DFT results

crystal & symmetry & functional & result \\
\hline
Ca2GeSe4 & P21 & r²SCAN with spin–orbit coupling & valence spin splitting 39 meV; valence spin splitting coefficient α 0.46 eV Å; conduction spin splitting 0.00 meV \\
Ba2GaNbO6 & R-3m & r²SCAN & mean electron effective mass 2.10 m_e \\
Ag$_{3}$InI$_{6}$O$_{18}$ & #2 & r²SCAN & electrons per atom (filled shells, I 5p) 2.2; band centre from the valence band top (filled shells, I 5p) -5.93 eV; electrons per atom (filled shells, O 2p) 4.9; band centre from the valence band top (filled shells, O 2p) -3.34 eV \\
AuCuTe$_{2}$ & #122 & r²SCAN+rVV10 & field gradient Vzz (Cu) 0.13 ×10²¹ V/m²; field gradient's asymmetry (Cu) 0.00; quadrupole coupling size (Cu) 0.704 MHz; highest NQR line (Cu) 0.352 MHz; field gradient Vzz (Te) -14.6 ×10²¹ V/m²; field gradient's asymmetry (Te) 0.86 \\
CuY$_{4}$C$_{2}$S & #187 & r²SCAN & band centre from the Fermi level (filled shells, S 3p) -4.02 eV \\
ZnIn2GeN4 & I-42m & r²SCAN & distance to the next valence band 0.00 eV \\
GaPdSrBa & #160 & r²SCAN+rVV10 & resistivity times mean free path along worst axis 26.0 ×10⁻¹⁶ Ω m²; spin polarisation of current -14 % \\
Zn$_{7}$Pt$_{3}$Pd & #63 & r²SCAN & states at the Fermi level per eV per atom of its element (Pd 4d) 0.15; states at the Fermi level per eV per atom of its element (Pt 5d) 0.17; states at the Fermi level per eV per atom of its element (Zn 3d) 0.007 \\